Compound  Symmetry  System  Method  Ionization energy [eV]
(010) Ga5AlP4As2 surface  Cm, monoclinic  d_slab = 17.5 Å  optB88-vdW  5.33
(010) CdHgS2 surface  Pmc21, orthorhombic  d_slab = 21.5 Å  PBEsol  5.80
(100) In2Ga2AlN5 surface  C2, monoclinic  d_slab = 7.4 Å  MS1  4.24
(110) CsIF surface  I4/mmm, tetragonal  d_slab = 9.3 Å  mBEEF  5.78
(11-20) CsInBiH surface  P3m1, trigonal  d_slab = 9.5 Å  PBEsol  3.83
(110) In2TeS surface  Pmn21, orthorhombic  d_slab = 9.4 Å  r2SCAN  5.49
(100) BeAg2SnTe4 surface  I-42m, tetragonal  d_slab = 12.1 Å  r2SCAN  5.12
(100) CaAg2GeS4 surface  I222, orthorhombic  d_slab = 6.8 Å  r2SCAN  5.95
MgCN2  I-42d  (110) surface, 6.3 Å film  MS1  6.56
(001) lanthanum tantalate surface  I41/a, tetragonal  d_slab = 11.5 Å  vdW-DF2  7.09
(11-20) CsYCdBr6 surface  P312, trigonal  d_slab = 14.3 Å  r2SCAN  7.10
BeHg4Te5  -  thin (010)-oriented layer, thickness t ≈ 9 Å (ordered-cell indices), S substitution at the outermost Te sites  PBEsol  5.37
CuTeSeCl  P21/c, monoclinic  free-standing 2D crystal, number of layers: 1  rVV10  5.41
CdHgTe2  P21/c, monoclinic  free-standing 2D crystal, number of layers: 1  GAM  5.26
Ag2GeS3  Cc  (010) surface, 6.0 Å film  rev-vdW-DF2  5.76
Al4CO4  Cmc21  (010) surface, 8.6 Å film  r2SCAN  5.71